Calculated properties

Formula	Symmetry	Case	Functional	Remark	Result
orthorhombic Bi3CoMn	Cmmm	lattice parameters set to MnRhBi3 values	DFT (PBEsol)	doubtful: it relaxed to a cell whose proportions differ from the given one's by over 8%	DOS within ~0.2 eV of EF 0.614 states/eV per atom; spin polarization around the Fermi energy -2.36 %; maximum spin magnetic moment on a single atom 3.656 Bohr magnetons
Hf2Pt2Co2ZnGa	P-4m2	+0.75% uniaxial strain along [110]	DFT (PBEsol)	-	DOS within ~0.2 eV of EF 0.636 states/eV per atom; spin polarization around the Fermi energy -18.85 %; maximum spin magnetic moment on a single atom 0.968 Bohr magnetons; strain-induced change in total energy -0.331 meV per atom; σ (uniaxial, tension positive) -0.734 GPa
NiRu3Co2	Amm2	+4.5% biaxial strain in the (100) plane	DFT (PBEsol)	-	DOS within ~0.2 eV of EF 1.317 states/eV per atom; spin polarization around the Fermi energy -8.70 %; maximum spin magnetic moment on a single atom 1.284 Bohr magnetons; strain-induced change in total energy 69.16 meV per atom; avg. in-plane stress (+ = tension) 18.65 GPa
rhombohedral LaYSbBi	R3m	-1% [11-20] uniaxial strain	r2SCAN+D3(BJ)-ATM+SOC	-	DOS within ~0.2 eV of EF 0.136 states/eV per atom
cubic Ni3W	Pm-3n	-	HSE06 hybrid DFT	-	DOS within ~0.2 eV of EF 0.245 states/eV per atom; modulus of rigidity (Hill average) 77.59 GPa; VRH Young's modulus 212.5 GPa; elastic modulus C11 515.5 GPa; elastic modulus C12 148.5 GPa; elastic modulus C44 39.77 GPa
Cd4PbTe5	R-3m	at 4.5 GPa	DFT-LDA	doubtful	DOS within ~0.2 eV of EF 0.302 states/eV per atom
trigonal Pb2Li2YCa	P-3m1	-	DFT-LDA	-	DOS within ~0.2 eV of EF 0.467 states/eV per atom
Ta2Al3	Cmcm	-	r2SCAN meta-GGA	-	DOS within ~0.2 eV of EF 0.553 states/eV per atom
hexagonal TiGe	P6_3/mmc	-	DFT-LDA	-	DOS within ~0.2 eV of EF 0.269 states/eV per atom; Fermi velocity averaged over the Fermi surface 3.368 10⁵ m/s
alpha-WB	I41/amd	-	optPBE-vdW	-	DOS within ~0.2 eV of EF 0.307 states/eV per atom
trigonal GaFe2	P-3m1	-	LDA+SOC	-	DOS within ~0.2 eV of EF 0.635 states/eV per atom; maximum spin magnetic moment on a single atom 2.183 Bohr magnetons; maximum absolute local orbital moment 0.053 Bohr magnetons
tetragonal CuIr4Sr2Sb3	P-4m2	-	DFT (PBEsol)	-	DOS within ~0.2 eV of EF 0.523 states/eV per atom